At the DFT (PBEsol) level, NiCu2Zn [P4/mmm] (at 1.5 GPa) shows a ρ_0λ within the basal plane of 9.416 10⁻¹⁶ Ω m² and a (ρλ)_c of 18.33 10⁻¹⁶ Ω m².
According to DFT (PBE), alpha-zirconium [P63/mmc] has a ρ_0λ within the basal plane of 15.99 10⁻¹⁶ Ω m² and a (ρλ)_c of 10.54 10⁻¹⁶ Ω m².
According to DFT (PBE), Ta2Ag [P-3m1] (on the lattice of Mo2Ag) has a ρ_0λ within the basal plane of 10.40 10⁻¹⁶ Ω m² and a (ρλ)_c of 4.476 10⁻¹⁶ Ω m².
At the DFT (PBEsol) level, Cu2La [P6/mmm] (pressurized to 1.5 GPa) shows a ρ_0λ within the basal plane of 9.383 10⁻¹⁶ Ω m² and a (ρλ)_c of 15.49 10⁻¹⁶ Ω m².
According to DFT (PBEsol), D022 titanium trialuminide (pressurized to 6 GPa) has a ρ_0λ within the basal plane of 13.74 10⁻¹⁶ Ω m² and a (ρλ)_c of 14.58 10⁻¹⁶ Ω m².
According to DFT (PBE), PtIrAl [P3m1] has a ρ_0λ within the basal plane of 7.654 10⁻¹⁶ Ω m² and a (ρλ)_c of 35.60 10⁻¹⁶ Ω m².
According to DFT (PBEsol), Ta2Si (ditantalum silicide) [P-3m1] has a ρ_0λ within the basal plane of 13.28 10⁻¹⁶ Ω m² and a (ρλ)_c of 18.92 10⁻¹⁶ Ω m².
At the DFT (PBEsol) level, CMo2N2Ta [P-6m2] shows a ρ_0λ within the basal plane of 13.05 10⁻¹⁶ Ω m², a (ρλ)_c of 13.12 10⁻¹⁶ Ω m², an isotropic Poisson ratio (VRH) of 0.230, a v_L (polycrystal) of 7.917 km/s, a transverse sound velocity v_t of the polycrystalline aggregate of 4.691 km/s and a Debye temperature from elastic constants of 712.4 K.
At the DFT (PBE) level, Si2WZr [P-6m2] shows a ρ_0λ within the basal plane of 10.03 10⁻¹⁶ Ω m² and a (ρλ)_c of 12.36 10⁻¹⁶ Ω m².
According to DFT (PBE), β-tin [I41/amd] (pressurized to 2 GPa) has a ρ_0λ within the basal plane of 7.726 10⁻¹⁶ Ω m² and a (ρλ)_c of 8.909 10⁻¹⁶ Ω m².
At the DFT (PBEsol) level, Al2CoTi [R3m] shows a ρ_0λ within the basal plane of 11.31 10⁻¹⁶ Ω m² and a (ρλ)_c of 11.29 10⁻¹⁶ Ω m².
According to DFT (PBE), LaGa2 [P6/mmm] (on the lattice of YGa2) has a ρ_0λ within the basal plane of 14.05 10⁻¹⁶ Ω m² and a (ρλ)_c of 23.16 10⁻¹⁶ Ω m².
At the DFT (PBEsol) level, AgHf2 [I4/mmm] shows a ρ_0λ within the basal plane of 19.31 10⁻¹⁶ Ω m² and a (ρλ)_c of 17.59 10⁻¹⁶ Ω m².
According to DFT (PBE), AlB2-type TaB2 [P6/mmm] has a ρ_0λ within the basal plane of 5.937 10⁻¹⁶ Ω m² and a (ρλ)_c of 5.604 10⁻¹⁶ Ω m².
According to DFT (PBE), AlN2Nb [P3m1] (in the unit cell of WAlN2) has a ρ_0λ within the basal plane of 15.91 10⁻¹⁶ Ω m² and a (ρλ)_c of 12.74 10⁻¹⁶ Ω m².
At the DFT (PBEsol) level, ScC2 [P6/mmm] (on the lattice of ScB2) shows a ρ_0λ within the basal plane of 4.817 10⁻¹⁶ Ω m² and a (ρλ)_c of 9.185 10⁻¹⁶ Ω m².
According to DFT (PBEsol), AgAl [P63/mmc] has a ρ_0λ within the basal plane of 9.380 10⁻¹⁶ Ω m² and a (ρλ)_c of 11.10 10⁻¹⁶ Ω m².
According to DFT (PBE), Ba2N (dibarium nitride) [R-3m] (pressurized to 0.5 GPa) has a ρ_0λ within the basal plane of 24.57 10⁻¹⁶ Ω m² and a (ρλ)_c of 104.3 10⁻¹⁶ Ω m².
According to DFT (PBE), D022 Ni3V has a ρ_0λ within the basal plane of 11.97 10⁻¹⁶ Ω m² and a (ρλ)_c of 12.22 10⁻¹⁶ Ω m².
At the PW91 level, Na (sodium) [P63/mmc] shows a ρ_0λ within the basal plane of 14.02 10⁻¹⁶ Ω m², a (ρλ)_c of 13.90 10⁻¹⁶ Ω m² and an E − E_bcc of -2.75 meV/atom.
At the DFT (PBEsol) level, BNb2 [P-3m1] shows a ρ_0λ within the basal plane of 8.446 10⁻¹⁶ Ω m² and a (ρλ)_c of 14.19 10⁻¹⁶ Ω m².
According to DFT (PBE), TaRuCoTi [P4mm] has a ρ_0λ within the basal plane of 12.31 10⁻¹⁶ Ω m².
According to DFT (PBE), tetragonal cesium superoxide has a ρ_0λ within the basal plane of 24.79 10⁻¹⁶ Ω m² and a (ρλ)_c of 8.857 10⁻¹⁶ Ω m².
According to DFT (PBEsol), NiAgCu2 [R3m] has a ρ_0λ within the basal plane of 7.133 10⁻¹⁶ Ω m² and a (ρλ)_c of 10.78 10⁻¹⁶ Ω m².